{"formula": "La3AlC", "sg": "Pm-3m", "case": "r2SCAN structure", "xc": "r²SCAN + SOC", "ρλ at constant λ [×10⁻¹⁶ Ω m²]": 36.9}
{"formula": "Rh6Sn5B2", "sg": "P-62m", "case": "r2SCAN structure", "xc": "HSE06", "(ρ₀λ)_a, constant mean free path [×10⁻¹⁶ Ω m²]": 24.9, "resistivity–mean free path product for transport along c, constant-λ approximation [×10⁻¹⁶ Ω m²]": 21.0, "product of bulk resistivity and electron mean free path ρ0λ (constant λ, conductivity averaged over directions) [×10⁻¹⁶ Ω m²]": 23.5}
{"formula": "lutetium dodecaboride", "sg": "Fm3̄m", "case": "structure optimized with r2SCAN", "xc": "LAK", "ρλ at constant λ [×10⁻¹⁶ Ω m²]": 18.4}
{"formula": "HfNiP", "sg": "Pnma", "case": "relaxed using the r2SCAN functional, b the shortest axis and c the longest", "xc": "r²SCAN + SOC", "(ρ₀λ)_a, constant mean free path [×10⁻¹⁶ Ω m²]": 15.5, "ρλ along the b axis at constant λ [×10⁻¹⁶ Ω m²]": 28.7, "resistivity–mean free path product for transport along c, constant-λ approximation [×10⁻¹⁶ Ω m²]": 23.0, "product of bulk resistivity and electron mean free path ρ0λ (constant λ, conductivity averaged over directions) [×10⁻¹⁶ Ω m²]": 21.0}
{"formula": "Y₃Ni₆Ga₂", "sg": "Im3̄m", "case": "structure optimized with r2SCAN", "xc": "LAK", "ρλ at constant λ [×10⁻¹⁶ Ω m²]": 26.4}
{"formula": "SrAg₂Ge₂", "sg": "I4/mmm", "case": "structure optimized with r2SCAN", "xc": "r²SCAN + SOC", "(ρ₀λ)_a, constant mean free path [×10⁻¹⁶ Ω m²]": 18.8, "resistivity–mean free path product for transport along c, constant-λ approximation [×10⁻¹⁶ Ω m²]": 12.2, "product of bulk resistivity and electron mean free path ρ0λ (constant λ, conductivity averaged over directions) [×10⁻¹⁶ Ω m²]": 15.9}
{"formula": "rammelsbergite (nickel diarsenide)", "sg": "Pnnm", "case": "after r2SCAN structural relaxation, unit cell with c < a < b", "xc": "LAK", "(ρ₀λ)_a, constant mean free path [×10⁻¹⁶ Ω m²]": 21.7, "ρλ along the b axis at constant λ [×10⁻¹⁶ Ω m²]": 20.0, "resistivity–mean free path product for transport along c, constant-λ approximation [×10⁻¹⁶ Ω m²]": 16.5, "product of bulk resistivity and electron mean free path ρ0λ (constant λ, conductivity averaged over directions) [×10⁻¹⁶ Ω m²]": 19.1}
{"formula": "RuSb", "sg": "Pnma", "xc": "TASK", "remark": "not checked against measurements", "(ρ₀λ)_a, constant mean free path [×10⁻¹⁶ Ω m²]": 15.9, "ρλ along the b axis at constant λ [×10⁻¹⁶ Ω m²]": 9.12, "resistivity–mean free path product for transport along c, constant-λ approximation [×10⁻¹⁶ Ω m²]": 13.9, "direction-averaged ρ₀λ product (constant mean free path approximation) [×10⁻¹⁶ Ω m²]": 12.3}
{"formula": "YB₂C₂", "sg": "P4/mbm", "case": "structure optimized with r2SCAN", "xc": "r²SCAN + SOC", "(ρ₀λ)_a, constant mean free path [×10⁻¹⁶ Ω m²]": 15.3, "resistivity–mean free path product for transport along c, constant-λ approximation [×10⁻¹⁶ Ω m²]": 14.1, "product of bulk resistivity and electron mean free path ρ0λ (constant λ, conductivity averaged over directions) [×10⁻¹⁶ Ω m²]": 14.8}
{"formula": "Chevrel-phase YMo₆S₈", "case": "structure optimized with r2SCAN", "xc": "r2SCAN", "(ρ₀λ)_a, constant mean free path [×10⁻¹⁶ Ω m²]": 103, "resistivity–mean free path product for transport along c, constant-λ approximation [×10⁻¹⁶ Ω m²]": 23.0, "product of bulk resistivity and electron mean free path ρ0λ (constant λ, conductivity averaged over directions) [×10⁻¹⁶ Ω m²]": 47.6}
{"formula": "ScOs₂", "sg": "P6₃/mmc", "case": "structure optimized with r2SCAN", "xc": "LAK", "(ρ₀λ)_a, constant mean free path [×10⁻¹⁶ Ω m²]": 17.6, "resistivity–mean free path product for transport along c, constant-λ approximation [×10⁻¹⁶ Ω m²]": 6.23, "product of bulk resistivity and electron mean free path ρ0λ (constant λ, conductivity averaged over directions) [×10⁻¹⁶ Ω m²]": 10.9}
{"formula": "BaAu₅", "sg": "P6/mmm", "case": "structure optimized with r2SCAN", "xc": "r2SCAN", "(ρ₀λ)_a, constant mean free path [×10⁻¹⁶ Ω m²]": 18.0, "resistivity–mean free path product for transport along c, constant-λ approximation [×10⁻¹⁶ Ω m²]": 8.96, "product of bulk resistivity and electron mean free path ρ0λ (constant λ, conductivity averaged over directions) [×10⁻¹⁶ Ω m²]": 13.5}
{"formula": "BaRhIn₂", "sg": "Cmcm", "case": "r2SCAN-relaxed structure, a < c < b", "xc": "PBEsol", "(ρ₀λ)_a, constant mean free path [×10⁻¹⁶ Ω m²]": 15.5, "ρλ along the b axis at constant λ [×10⁻¹⁶ Ω m²]": 27.5, "resistivity–mean free path product for transport along c, constant-λ approximation [×10⁻¹⁶ Ω m²]": 18.4, "product of bulk resistivity and electron mean free path ρ0λ (constant λ, conductivity averaged over directions) [×10⁻¹⁶ Ω m²]": 19.3}
{"formula": "Pd3Be", "sg": "Cmcm", "case": "r2SCAN structure, axes a < c < b", "xc": "PBEsol", "(ρ₀λ)_a, constant mean free path [×10⁻¹⁶ Ω m²]": 9.26, "ρλ along the b axis at constant λ [×10⁻¹⁶ Ω m²]": 12.9, "resistivity–mean free path product for transport along c, constant-λ approximation [×10⁻¹⁶ Ω m²]": 15.4, "product of bulk resistivity and electron mean free path ρ0λ (constant λ, conductivity averaged over directions) [×10⁻¹⁶ Ω m²]": 12.0}
{"formula": "LaIr2Si2", "sg": "I4/mmm", "case": "r2SCAN structure", "xc": "r2SCAN", "(ρ₀λ)_a, constant mean free path [×10⁻¹⁶ Ω m²]": 27.1, "resistivity–mean free path product for transport along c, constant-λ approximation [×10⁻¹⁶ Ω m²]": 11.7, "product of bulk resistivity and electron mean free path ρ0λ (constant λ, conductivity averaged over directions) [×10⁻¹⁶ Ω m²]": 18.8}
{"formula": "theta-CuGa₂", "case": "structure optimized with r2SCAN", "xc": "r²SCAN + SOC", "(ρ₀λ)_a, constant mean free path [×10⁻¹⁶ Ω m²]": 8.96, "resistivity–mean free path product for transport along c, constant-λ approximation [×10⁻¹⁶ Ω m²]": 13.2, "product of bulk resistivity and electron mean free path ρ0λ (constant λ, conductivity averaged over directions) [×10⁻¹⁶ Ω m²]": 10.0}